DFT results

formula & symmetry & method & calculated band gap [eV] \\
\hline
LiIBr2 & P63/mmc & HSE & 1.89 \\
Ag2GeSTe2 & P3m1 & r2SCAN+SOC & 0.00 \\
ErSc$_3$In$_2$N$_6$ & P3m1 & GGA-PBEsol & 0.00 \\
KH$_4$WNS$_4$ & I$\bar{4}$ & evGW0@r2SCAN & 4.23 \\
Ba$_2$ReH$_7$ & Cm & HISS+SOC & 2.64 \\
Sc$_2$GaAl$_2$N$_5$ & R3m & HSE & 1.77 \\
L21 ScAg$_2$In & - & HSE & 0.00 \\
Sb$_3$Al$_3$N$_2$As$_4$ & P3m1 & N12 & 0.00 \\